Computed values

intermetallic Ni2Al3 (space group P-3m1), bound F–vacancy pair, with the vacancy on the Ni site,, F adjacent to 2 Al | r²SCAN | shortest fluorine-aluminum distance 1.77 Å | F–vacancy distance (vacancy on the nearest ideal Ni site) 1.09 Å